{"compound": "4H-SiC", "space_group": "P63mc", "system": "P on C's site next to vanadium (V, which isn't a vacancy) on Si's site, 4H polytype, charge 0, spin 1, on the quasi-cubic site of C and the quasi-cubic site of Si, about C3v symmetry, nucleus: Si with 4 C at 1.84 to 1.93 Å, 2.69 Å from the atom with the most spin, mean of 3 alike", "method": "DD-PBE0 on HSE06 geometries", "remark": "the isotropic part lacks core polarization", "isotropic hyperfine interaction with the ²⁹Si nucleus [MHz]": -16.0, "axial component b of the ²⁹Si hyperfine tensor (A∥ = a + 2b) [MHz]": -0.62}
{"compound": "Si", "system": "substitutional platinum adjacent to substitutional indium, charge 0, spin 1/2, about Cs symmetry, nucleus: Si with 4 Si at 2.34 to 2.36 Å, 6.13 Å from the atom with the most spin, mean of 2 alike", "method": "HSE06", "remark": "the isotropic part lacks core polarization", "isotropic hyperfine interaction with the ²⁹Si nucleus [MHz]": -21.2, "axial component b of the ²⁹Si hyperfine tensor (A∥ = a + 2b) [MHz]": -4.95}